crystal, case, functional, remark, "core-level Ir 4f7/2 binding energy (from the Fermi level, calibrated to one measured line) [eV]", core-level Ir 4f7/2 binding-energy shift (relative to the substrate's own line) [eV]
Ir(111)-(2×2) with 0.25 ML of O in fcc sites, "surface Ir atom (bonded to H and 9 Ir, and to Si of the adsorbate; 1.1 Å below the adsorbate-free surface's top heavy atom) beside reacted SiH3(NMe2) (split into C2H7NSi (on Ir and O), H (on Ir) and OH (with O from the slab, with no bond to the surface)), coverage 0.98 per nm²", PBEsol ΔSCF on r2SCAN+rVV10 geometries, "its lab check passed, but had no case like this; other products may be lower", 60.40, -0.41